crystal  space group  system  experimental value  theory  result
TiMoGeSi3  C2  -1.5% biaxial strain in the (001) plane  -  PBEsol  volume 13.6 Å³/atom
cubic RbH  Fm-3m  fixed KH cell  -  PBEsol  mean electronic relative permittivity 3.192; long-wavelength refractive index (mean over directions) 1.787; birefringence (extraordinary less ordinary index) 0.000
TiO2-II  -  -  TiO2 (anatase, I41/amd): hole mass = 0.8 m_e  LAK  hole mass (harmonic mean over directions) 1.133 m_e
monoclinic ordered Mg0.25Zn0.75O  Cm  -  -  PBEsol  volume 11.9 Å³/atom